Calculated properties

Within r2SCAN, MgZnGe2As4 in I-4 is found to have a volume of 23.6 Å³/atom.